Simulation summary

Compound & System & Method & Remark & Most-stable-site segregation energy, bulk NiSi same-site reference, negative when bound [eV] \\
\hline
ruthenium substituted for nickel at the (111) twin boundary in MnP-structured NiSi & solute coverage 0.88 atoms/nm² & DFT-r2SCAN & not checked against measurements & -0.33 \\